DFT results

half-Heusler ZrPdSn; DFT (r2SCAN); K_0: 129 GPa
ScIn3S6 in R3; Boltzmann equation in r2SCAN; proportion of κ_L due to wave-like phonon tunnelling at 300 K (Boltzmann equation, r2SCAN): 8.82 %; lattice thermal conductivity anisotropy κ_max/κ_min at 300 K (r2SCAN): 1.19; lowest directional κ_L at 300 K (r2SCAN): 2.60 W/(m K); mean phonon Γ/ω (r2SCAN, 300 K): 3.0 %; r2SCAN BTE lattice thermal conductivity at 300 K, averaged over x, y and z: 2.77 W/(m K)
Au₂Cd₃(211) surface in I4/mmm; DFT (r2SCAN) (remark: perhaps lowered by a distortion); surface energy γ: 0.67 J/m²
elpasolite K₂LiAlF₆; r2SCAN+rVV10; total magnetic moment per atom: 0.00 μB per atom
Ca₂AlTaO₆ in P2₁/c; evGW0 from r2SCAN; minimum direct band gap (evGW0): 7.13 eV
Sr₂Ag₃In in Cm; revTPSS; V/N: 25.8 Å3/atom
SmPdGa in Pnma; isotropic Eliashberg theory in r2SCAN; T_c (iso. Eliashberg, r2SCAN): 1.5 K
Cd₂Sn₂Sb₃P in C2; DFT (r2SCAN); formation energy from the elements: -0.09 eV/atom
niobium iron antimonide(100) surface in F-43m, NM calculation; DFT (r2SCAN); surface energy γ: 2.41 J/m²
Y₄In₃ in R-3; DFT (r2SCAN); V/N: 27.5 Å3/atom
tristrontium tungstate in P2₁/c; r2SCANh; V/N: 14.7 Å3/atom
Y₂SiI₂ in R-3m; r2SCAN+D4; V/N: 32.8 Å3/atom